Simulation summary

Q: What does a mean-field microkinetic model on RPBE//rev-vdW-DF2 (worse than guessing on published processes) give for rhodium thermal ALD on the Rh(211) surface by alternating Rh(CH2CHCH2)3 and H2 pulses (doses: 10 Pa for 2 s then 100 Pa for 10 s, with 5 s purges) (remark: this model missed its lab check; every site acts as a step edge in the model; the precursor already loosens a ligand as it lands; the model has no sink for the precursor's carbon, so any that stays limits growth; no growth of Rh; that may be false, as this functional puts deposition too far uphill)?
A: The net growth per cycle (GPC) of Rh at 100 °C is 0.020 atoms/nm².